Task: estimate the GGA-PBEsol result for the (10-10) surface of CrFeTe2 [P-3m1] (3.5 Å film) (remark: doubtful).
Answer: N(E) within ~0.2 eV of E_F 0.808 states/eV per atom

Q: What does PBE+D3(BJ) give for an isolated sheet of SnTaZrS6 [Cm] (2L)?
A: The ⟨d_NN⟩ is 2.502 Å, the separation of the outermost nuclei along the surface normal is 8.769 Å and the mean interlayer d-spacing is 5.732 Å.

Q: What does r²SCAN give for a neutral sulfur monovacancy (V_{S}) (site 4 of 4) in Zn3Be2S4Se [R3m] (40-atom host supercell)?
A: The calculated width of the largest electronic gap close to E_F is 1.246 eV and the calculated highest occupied to lowest unoccupied eigenvalue gap is 1.246 eV.

Task: estimate the vdW-DF-cx result for La8O4SeS7 [Pm] (remark: doubtful: it includes the strain energy of another functional's geometry).
Answer: mixing energy relative to La2OS2 and La2OSe2 in the Pnma structure -5.573 meV/atom

Task: estimate the HSE03 result for arsenic-site tin (Sn_{As}) in GaAlIn4P4As2 [P2] (substituted fraction x = 1/4) (remark: doubtful).
Answer: net spin magnetisation per cell 1 Bohr magnetons

Task: estimate the LDA result for an isolated sheet of VMo2TiTe8 [Pm] (2L) (remark: doubtful).
Answer: work function φ 5.04 eV

Q: What does GGA-PBE give for a neutral arsenic monovacancy (V_{As}) in Al4P2AsSb [P-42m] (32-atom host supercell) (remark: doubtful)?
A: The net spin magnetisation per cell is 0.255 Bohr magnetons and the maximum atom-resolved spin moment is 0.007 Bohr magnetons.

Q: What does LDA give for sodium-site lead (Pb_{Na}) in Cu2Na [Fd-3m] (substituted fraction x = 1/8) (remark: doubtful: it includes the strain energy of another functional's geometry)?
A: The energy of substitution is -0.19 eV.